rhombohedral Y2CI2 (R-3m, #166) / r²SCAN+rVV10 / volume: 26.9 Å3/atom
6R-calcium digermanide (R-3m, #166) / r²SCAN / volume: 23.4 Å3/atom